Task: estimate the DFT (PBEsol) result for a Co dopant on a Ni site (Co$_{Ni}$) in Sr$_{2}$NiCuSb$_{2}$ [P$\bar{6}$m2] (1 out of 4).
Answer: spin polarization around the Fermi energy -20.95 %, net magnetic moment of the simulation cell (spin only) 1.36 μB and largest local spin magnetic moment μ$_{spin}$ 1.161 μB

Task: estimate the r2SCAN+D4 result for a neutral Rb vacancy in CsRbAuP [P21/m] (32-atom cell, from the pure elements) (remark: doubtful: it includes the strain energy of another functional's geometry).
Answer: energy of formation 1.14 eV